Computed values

Ba3Mg2Zn (space group P4/mmm), cadmium on the zinc site (CdZn), 1 in every 4 substituted; optB88-vdW (remark: doubtful: it includes the strain energy of another functional's geometry); substitutional energy: -0.3 eV
Mg5Ag4Cu (space group P4/mmm), indium on the silver site (InAg) (8-fold site), 1 in every 16 substituted; SevenNet-0 (machine-learned potential); substitutional energy: 0.4 eV
L12 PtNi3 (space group Pm-3m), Al substituting for Pt, 1 in 8; MACE-MPA-0 (machine-learned potential); substitutional energy: -1.3 eV
Ba2BiTaO6 (space group R-3), yttrium on the barium site (YBa), 1 in every 6 substituted; GGA-PBEsol; substitutional energy: 0.2 eV
AlB2 (space group P6/mmm), manganese on the aluminum site (MnAl), 1 in every 24 substituted; r²SCAN (remark: doubtful); substitutional energy: -0.9 eV
rock-salt TaC (space group Fm-3m), germanium on the carbon site (GeC), 1 in every 27 substituted; optB86b-vdW (remark: doubtful: it includes the strain energy of another functional's geometry); substitutional energy: 4.3 eV
MgCd2Sn3O6 (space group P1), Ga substituting for Cd (site 1 of 2), 1 in 4; HSE06+D3(BJ) (remark: doubtful: it includes the strain energy of another functional's geometry); substitutional energy: 0.6 eV
M-YTaO4, bismuth on the yttrium site (BiY), 1 in every 8 substituted; GGA-PBEsol; substitutional energy: 6.6 eV